{"formula": "MgCdZn2S4", "sg": "Cm", "xc": "PET-OMat-S (machine-learned potential)", "heat of formation [eV atom⁻¹]": -0.91}
{"formula": "PtNiSi2", "sg": "Pmc2_1", "xc": "DFT (LDA)", "remark": "doubtful: it includes the strain energy of another functional's geometry", "heat of formation [eV atom⁻¹]": -0.65}